{"formula": "Sn-doped β-Ga2O3 (C2/m, 1.67% of Ga sites substituted, 6.3×10²⁰ cm⁻³)", "case": "periodic array of neutral dopants, site beside 6 O, at the undoped r2SCAN lattice, site symmetry m, no spin-orbit coupling", "xc": "LAK on r2SCAN geometries", "remark": "the same calculation in HSE06 missed its lab check", "electron optical effective mass along a from the rigid bands of the pristine host at equal carrier density [m₀]": 0.400, "electron optical effective mass along b from the rigid bands of the pristine host at equal carrier density [m₀]": 0.393, "c*-axis optical effective mass of the pure host with the Fermi level rigidly shifted to give the same electron density [m₀]": 0.386}
{"formula": "Ge-doped β-Ga2O3 (C2/m, 2.5% of Ga sites substituted, 9.5×10²⁰ cm⁻³)", "case": "periodic array of neutral dopants, site beside 4 O, at the undoped r2SCAN lattice, site symmetry m, no spin-orbit coupling", "xc": "r2SCAN", "remark": "the same calculation in HSE06 missed its lab check; another form is close in energy, and other methods may prefer it", "electron optical effective mass along a from the rigid bands of the pristine host at equal carrier density [m₀]": 0.436, "electron optical effective mass along b from the rigid bands of the pristine host at equal carrier density [m₀]": 0.424, "c*-axis optical effective mass of the pure host with the Fermi level rigidly shifted to give the same electron density [m₀]": 0.417}
{"formula": "Ce-doped β-Ga2O3 (C2/m, 2.5% of Ga sites substituted, 9.5×10²⁰ cm⁻³)", "case": "periodic array of neutral dopants, site beside 6 O, at the undoped r2SCAN lattice, no spin-orbit coupling", "xc": "r2SCAN", "remark": "the same calculation in HSE06 missed its lab check; dopant states pin the Fermi level, so the carrier count is an estimate", "electron optical effective mass along a from the rigid bands of the pristine host at equal carrier density [m₀]": 0.345, "electron optical effective mass along b from the rigid bands of the pristine host at equal carrier density [m₀]": 0.342, "c*-axis optical effective mass of the pure host with the Fermi level rigidly shifted to give the same electron density [m₀]": 0.331}
{"formula": "β-Ga2O3 (C2/m) with Br on 5.56% of the O sites (3.2×10²¹ cm⁻³)", "case": "periodic array of neutral dopants, site beside 3 Ga (1 of them tetrahedral), at the undoped r2SCAN lattice, no spin-orbit coupling", "xc": "HSE06 on r2SCAN geometries", "remark": "this method missed its lab check; forms that distort the whole host were lower", "electron optical effective mass along a from the rigid bands of the pristine host at equal carrier density [m₀]": 0.591, "electron optical effective mass along b from the rigid bands of the pristine host at equal carrier density [m₀]": 0.556, "c*-axis optical effective mass of the pure host with the Fermi level rigidly shifted to give the same electron density [m₀]": 0.546}
{"formula": "Ta-doped β-Ga2O3 (C2/m, 2.5% of Ga sites substituted, 9.5×10²⁰ cm⁻³)", "case": "periodic array of neutral dopants, site beside 6 O, at the undoped r2SCAN lattice, no spin-orbit coupling", "xc": "r2SCAN", "remark": "the same calculation in HSE06 missed its lab check", "electron optical effective mass along a from the rigid bands of the pristine host at equal carrier density [m₀]": 0.436, "electron optical effective mass along b from the rigid bands of the pristine host at equal carrier density [m₀]": 0.424, "c*-axis optical effective mass of the pure host with the Fermi level rigidly shifted to give the same electron density [m₀]": 0.417}
{"formula": "Ce-substituted β-Ga2O3 (C2/m, Ce on Ga sites, Ce/(Ce+Ga) = 4.17 at.%, 1.6×10²¹ cm⁻³)", "case": "periodic array of neutral dopants, site beside 6 O, at the undoped r2SCAN lattice, site symmetry m, no spin-orbit coupling", "xc": "TASK on r2SCAN geometries", "remark": "the same calculation in HSE06 missed its lab check; dopant states pin the Fermi level, so the carrier count is an estimate", "electron optical effective mass along a from the rigid bands of the pristine host at equal carrier density [m₀]": 0.351, "electron optical effective mass along b from the rigid bands of the pristine host at equal carrier density [m₀]": 0.342, "c*-axis optical effective mass of the pure host with the Fermi level rigidly shifted to give the same electron density [m₀]": 0.331}
{"formula": "β-Ga2O3 (C2/m) with Sn on 4.17% of the Ga sites (1.6×10²¹ cm⁻³)", "case": "periodic array of neutral dopants, site beside 6 O, at the undoped r2SCAN lattice, site symmetry m, no spin-orbit coupling", "xc": "LAK on r2SCAN geometries", "remark": "the same calculation in HSE06 missed its lab check", "electron optical effective mass along a from the rigid bands of the pristine host at equal carrier density [m₀]": 0.498, "electron optical effective mass along b from the rigid bands of the pristine host at equal carrier density [m₀]": 0.478, "c*-axis optical effective mass of the pure host with the Fermi level rigidly shifted to give the same electron density [m₀]": 0.475}
{"formula": "Ce-substituted β-Ga2O3 (C2/m, Ce on Ga sites, Ce/(Ce+Ga) = 8.33 at.%, 3.2×10²¹ cm⁻³)", "case": "periodic array of neutral dopants, site beside 6 O, at the undoped r2SCAN lattice, no spin-orbit coupling", "xc": "LAK on r2SCAN geometries", "remark": "the same calculation in HSE06 missed its lab check; dopant states pin the Fermi level, so the carrier count is an estimate", "electron optical effective mass along a from the rigid bands of the pristine host at equal carrier density [m₀]": 0.345, "electron optical effective mass along b from the rigid bands of the pristine host at equal carrier density [m₀]": 0.343, "c*-axis optical effective mass of the pure host with the Fermi level rigidly shifted to give the same electron density [m₀]": 0.333}
{"formula": "Ti-substituted β-Ga2O3 (C2/m, Ti on Ga sites, Ti/(Ti+Ga) = 4.17 at.%, 1.6×10²¹ cm⁻³)", "case": "periodic array of neutral dopants, site beside 6 O, at the undoped r2SCAN lattice, site symmetry m, no spin-orbit coupling", "xc": "LAK on r2SCAN geometries", "remark": "the same calculation in HSE06 missed its lab check; dopant states pin the Fermi level, so the carrier count is an estimate", "electron optical effective mass along a from the rigid bands of the pristine host at equal carrier density [m₀]": 0.293, "electron optical effective mass along b from the rigid bands of the pristine host at equal carrier density [m₀]": 0.297, "c*-axis optical effective mass of the pure host with the Fermi level rigidly shifted to give the same electron density [m₀]": 0.279}
{"formula": "Ge-substituted β-Ga2O3 (C2/m, Ge on Ga sites, Ge/(Ge+Ga) = 8.33 at.%, 3.2×10²¹ cm⁻³)", "case": "periodic array of neutral dopants, site beside 4 O, at the undoped r2SCAN lattice, site symmetry m, no spin-orbit coupling", "xc": "r2SCAN", "remark": "the same calculation in HSE06 missed its lab check; another form is close in energy, and other methods may prefer it", "electron optical effective mass along a from the rigid bands of the pristine host at equal carrier density [m₀]": 0.625, "electron optical effective mass along b from the rigid bands of the pristine host at equal carrier density [m₀]": 0.583, "c*-axis optical effective mass of the pure host with the Fermi level rigidly shifted to give the same electron density [m₀]": 0.574}
{"formula": "Ge-substituted β-Ga2O3 (C2/m, Ge on Ga sites, Ge/(Ge+Ga) = 4.17 at.%, 1.6×10²¹ cm⁻³)", "case": "periodic array of neutral dopants, site beside 4 O, at the undoped r2SCAN lattice, site symmetry m, no spin-orbit coupling", "xc": "TASK on r2SCAN geometries", "remark": "the same calculation in HSE06 missed its lab check; another form is close in energy, and other methods may prefer it", "electron optical effective mass along a from the rigid bands of the pristine host at equal carrier density [m₀]": 0.517, "electron optical effective mass along b from the rigid bands of the pristine host at equal carrier density [m₀]": 0.482, "c*-axis optical effective mass of the pure host with the Fermi level rigidly shifted to give the same electron density [m₀]": 0.480}
{"formula": "Hf-doped β-Ga2O3 (C2/m, 2.5% of Ga sites substituted, 9.5×10²⁰ cm⁻³)", "case": "periodic array of neutral dopants, site beside 6 O, at the undoped r2SCAN lattice, no spin-orbit coupling", "xc": "TASK on r2SCAN geometries", "remark": "the same calculation in HSE06 missed its lab check", "electron optical effective mass along a from the rigid bands of the pristine host at equal carrier density [m₀]": 0.456, "electron optical effective mass along b from the rigid bands of the pristine host at equal carrier density [m₀]": 0.433, "c*-axis optical effective mass of the pure host with the Fermi level rigidly shifted to give the same electron density [m₀]": 0.427}
{"formula": "Ge-doped β-Ga2O3 (C2/m, 1.67% of Ga sites substituted, 6.3×10²⁰ cm⁻³)", "case": "periodic array of neutral dopants, site beside 4 O, at the undoped r2SCAN lattice, site symmetry m, no spin-orbit coupling", "xc": "TASK on r2SCAN geometries", "remark": "the same calculation in HSE06 missed its lab check; another form is close in energy, and other methods may prefer it", "electron optical effective mass along a from the rigid bands of the pristine host at equal carrier density [m₀]": 0.421, "electron optical effective mass along b from the rigid bands of the pristine host at equal carrier density [m₀]": 0.403, "c*-axis optical effective mass of the pure host with the Fermi level rigidly shifted to give the same electron density [m₀]": 0.396}